Simulation summary

CsPd$_2$Si$_2$ in I4/mmm, (001) facet | r²SCAN | E$_{surf}$ 0.31 J/m^2
Sr3Mg2As2Te2 in R-3m, neutral Te vacancy, Te-rich | r2SCAN+rVV10 | formation energy E$_f$ 4.52 eV
Cs2PdTe2 in C2/m | r2SCAN+rVV10 | calculated density 5.58 g/cm³ | cohesion energy 3.19 eV atom⁻¹
Ba$_4$NiSe$_3$ in I4/mmm | HSE06 | calculated energy gap 1.71 eV
TlAg47S24 in P2/m | r2SCANh | net magnetic moment μ 0.00 μB/atom
Cs$_5$Nb$_{14}$O$_{20}$ in I4/mmm | PBEsol | calculated density 6.35 g/cm³ | E$_{hull}$ (compound itself excluded from the hull) 58 meV atom⁻¹ | DOS at the Fermi level 0.23 per eV per atom
ScHfMo3C5 in P63mc | r²SCAN | formation energy -0.43 eV atom⁻¹
NpPt3 in P63/mmc, (10-12) surface | PBEsol | workfunction 4.16 eV
NbCo$_5$ in P4/mmm | r²SCAN | formation energy 0.01 eV atom⁻¹
MgZr3CuP4 in R3m | a learned potential, on a structure that the potential relaxed and DFT didn't | MLIP-relaxed volume (no DFT relaxation) 17.70 Å³/atom | energy of formation ΔE$_f$ from a machine-learned interatomic potential at the geometry optimized with that potential rather than DFT -1.108 eV atom⁻¹ | MLIP energy above competing phases (MLIP-relaxed structure, no DFT relaxation) 84 meV atom⁻¹
Mg4CdIn4Ga2O8(PO4)4 in C2/m | r2SCAN+rVV10 | formation energy -2.40 eV atom⁻¹
Hf$_2$GeO$_6$ in C2/c | r²SCAN | net magnetic moment μ 0.00 μB/atom
SrCa$_3$Mn$_8$O$_{16}$ in Pm | r2SCAN+U, quasi-harmonic to first order | orientation-averaged CLTE at 300 K calculated with r²SCAN+U 11.0 ppm/°C | r²SCAN+U average coefficient of linear thermal expansion between 300 and 1000 K 12.2 ppm/°C | mode-averaged Gruneisen parameter ⟨γ⟩ at T = 300 K calculated with r²SCAN+U 1.35 | product of volumetric thermal expansion coefficient and isothermal bulk modulus at 300 K (r2SCAN+U) 3.94 MPa/K
CdCN2 in R-3m | the study of doping limits (r2SCAN, against HSE06's band edges) | p-type doping limit above the VBM 0.53 eV | n-type doping limit (E$_{CBM}$ − E$_F$) 1.03 eV | larger of the n-type and p-type doping limits 1.03 eV
enargite-type Cu$_3$PS$_4$ | r²SCAN | calculated density 4.24 g/cm³ | E$_{hull}$ (compound itself excluded from the hull) -64 meV atom⁻¹ | cohesion energy 3.73 eV atom⁻¹
CrOF in Pmmn, (001) facet | r2SCAN+U+rVV10 | E$_{surf}$ 0.23 J/m^2